{"formula": "α-cristobalite SiO2(101) with 4.9 Si-CH3 per nm²", "case": "F atom (bonded to C of the surface) of reacted ClF3 (split into ClF (with no bond to the surface), CH3F (with CH3 from the slab, with no bond to the surface) and F (on Si)), coverage 0.61 per nm²", "xc": "r2SCAN ΔSCF on r2SCAN+rVV10 geometries", "remark": "its lab check passed, but had no case like this; other products may be lower", "F 1s BE (vs. E_vac of the adsorbate-free surface, one-point calibration to experiment) [eV]": 691.44}